Simulation summary

Task: estimate the MS-PBEl result for tetragonal NiPdSi (P4/nmm).
Answer: calculated energy gap 0.0 eV